Simulation summary

According to r2SCAN+rVV10, hexagonal MoTe$_{2}$ (2H, P63/mmc) with 6.25% F occupancy of the Te site (1.6×10²¹ F atoms/cm³) (bulk layered crystal, periodic array of neutral dopants, at the undoped r2SCAN+rVV10 lattice, a competing form, site symmetry m) (remark: not checked against measurements) has an excess energy over the preferred structure with the dopant on a site of 3m symmetry of -0.02 eV, a mean nearest-neighbour distance of fluorine of 2.415 angstrom, a distance from F to its closest neighboring atom of 2.181 angstrom, a longest F nearest-neighbor bond length of 2.882 angstrom, an off-centre displacement of fluorine of 0.62 angstrom and a net magnetic moment per dopant of 1 Bohr magnetons.